{"compound": "amorphous SiO2 with 4.1 OH/nm²", "system": "reaction [C2H3O2]* + Ru(cymene)(chd) → [C2H3O2]Ru(cymene)* + chd (Ru(cymene)(chd) = (1,3-cyclohexadiene)(p-cymene)ruthenium) at a full inhibitor layer of acetic acid (bound by AcOH + OH* → C2H3O2* + H2O; 3.4 per nm²), less one molecule per cell,, 1.45 nm² surface unit cell, gas-phase pressure of 10 Pa", "method": "transition-state theory on rev-vdW-DF2//r2SCAN+rVV10", "remark": "not checked against measurements; from a constrained structure, not a true saddle; one patch of a glass that a learned potential made; the slab has a lower form; the true top may be higher; with estimated vibrations", "lg(r_net / s⁻¹) per site, competing pathways excluded, T = 150 °C": -29.5, "lg(r_net / s⁻¹) per site, competing pathways excluded, T = 250 °C": -24.4, "lg(r_net / s⁻¹) per site, competing pathways excluded, T = 350 °C": -20.9}
{"compound": "a-Si3N4 surface bearing 4.3 NH2 groups and 4.3 NH groups per nm²", "system": "reaction [C6H4N3]* + Mo(CO)6 → [C6H4N3]Mo(CO)5* + CO at a full inhibitor layer of benzotriazole (bound by benzotriazole + NH2* → C6H4N3* + NH3; 3.4 per nm²), 1.16 nm² surface unit cell, gas-phase pressure of 10 Pa", "method": "transition-state theory on optB88-vdW//r2SCAN+rVV10", "remark": "not checked against measurements; its edge-sharing tetrahedra may be unusually reactive; one patch of a glass that a learned potential made; other bonds change too; the slab has a lower form; with estimated vibrations", "lg(r_net / s⁻¹) per site, competing pathways excluded, T = 150 °C": -11.9, "lg(r_net / s⁻¹) per site, competing pathways excluded, T = 250 °C": -9.7, "lg(r_net / s⁻¹) per site, competing pathways excluded, T = 350 °C": -8.2}